formula  symmetry  case  theory  remark  result
tetragonal AgPN₂  I4̄2d, #122  -  GGA-PBEsol  -  volume 11 Å³ per atom
La2PtCu  Amm2  -3.6% biaxial strain in the (100) plane, other dimensions held  HSE  -  computed band gap 0.0 eV
Ca6Cu2AuBi3  Immm  -  PET-OMat-S (machine-learned potential)  -  transverse speed of sound in a polycrystal 1.831 km/s; elastic Debye temperature 201.2 K
ZnHgSe2  Cm  -1% uniaxial strain along [001]  Stillinger-Weber (force field)  -  energy relative to the unstrained cell 0.463 meV/atom; uniaxial stress, positive in tension -0.585 GPa
monoclinic Y₆Ge₃Se₂S  C2/m, #12  -  HSE  -  density of states within about 0.4 eV of the Fermi level 0.163 states/eV per atom; highest zone-centre vibration of the computed cell 219.5 cm⁻¹; energy of mixing from Y2GeSe and Y2GeS in the R-3m structure 3.607 meV/atom
monoclinic KLa₂NbO₆  C2/m, #12  -2% (001) biaxial strain  PET-MAD-S 1.6 (machine-learned potential)  without LO-TO splitting  highest zone-center phonon frequency 762 cm⁻¹
rocksalt InN  -  uniaxially strained by +1% along [111], zero transverse strain  LDA+SOC  -  density of states within about 0.2 eV of the Fermi level 0.060 states/eV per atom
rhombohedral CaNiCu₂  R3m, #160  -  GGA-PBEsol  -  elastic constant C13 21.81 GPa; elastic constant C33 100.8 GPa; elastic constant C44 14.91 GPa; Drude plasma energy (mean over directions) 5.239 eV; Drude plasma energy (in the basal plane) 5.775 eV; Drude plasma energy (along c) 3.954 eV
tetragonal ScAgGa₂  P4/mmm, #123  -  GGA-PBEsol  -  computed band gap 0.0 eV
2H-NbS₂  -  -  rev-vdW-DF2  -  density of states within about 0.2 eV of the Fermi level 0.910 states/eV per atom
orthorhombic Rb₃K₃OTe₂  Fmm2, #42  -  r²SCAN  -  hole mass (harmonic mean over directions) 0.758 m_e; highest zone-centre vibration of the computed cell 325.4 cm⁻¹; energy of mixing from Rb6OTe2 and K6OTe2 in the Fm-3m structure 4.180 meV/atom
tetragonal MgPd₂Ga  P4/mmm, #123  -  LDA  without LO-TO splitting  highest zone-center phonon frequency 300 cm⁻¹
tetragonal SnSi₂Ge₃  I4̄m2, #119  uniaxially strained by +2% along [001], zero transverse strain  LC-ωPBE  -  computed smallest direct gap 5.320 eV
PbCdTe2  Pmc21  -  GGA-PBEsol  -  mean electron effective mass 0.43 electron masses
tetragonal La₂Ru₂GeSi  P4mm, #99  pressure: 4 GPa  CHGNet 0.3.0 (machine-learned potential)  -  volume 21 Å³ per atom
orthorhombic GaAl₂BAs₄  Amm2, #38  -  AK13  -  hole mass (harmonic mean over directions) 0.254 m_e
rhombohedral Zn₂Cd₃S₃Se₂  R3m, #160  -  r²SCAN  -  mean electron effective mass 0.14 electron masses
tetragonal FePt₂Ni  P4/mmm, #123  (001) biaxial strain, ε_∥ = +1%, ε_⊥ = 0  r2SCAN+rVV10  -  density of states within about 0.2 eV of the Fermi level 0.607 states/eV per atom; mean Fermi velocity 4.196 10⁵ m/s; spin polarisation near the Fermi level -54.91 %; largest spin moment on one atom 3.463 μB
rhombohedral Mg₂SSe  R3̄m, #166  pressure: 10 GPa  mBEEF  -  volume 17 Å³ per atom
tetragonal Sr₂Cr₃As₂O₂  I4̄m2, #119  pressure: 8 GPa  LDA+U  -  net magnetic moment 0.3 μB per atom
Cu2ZnCl4  I-42m  -  PET-OMat-S (machine-learned potential)  -  elastic constant C44 14.59 GPa; Poisson's ratio (Hill average) 0.309; longitudinal speed of sound in a polycrystal 3.179 km/s; transverse speed of sound in a polycrystal 1.671 km/s; elastic Debye temperature 196.7 K
cubic Co₂AlSi  Fm3̄m, #225  (110) biaxial strain, ε_∥ = +1.6%, ε_⊥ = 0  vdW-DF2  -  lowest optical phonon at the zone centre (negative if imaginary) 185.0 cm⁻¹
trigonal GaB₂NSb₂  P3m1, #156  -  BLYP  -  density of states within about 0.2 eV of the Fermi level 0.110 states/eV per atom
monoclinic PdSnS₄  C2/m, #12  -  HSE06+D3(BJ)  -  computed smallest direct gap 1.681 eV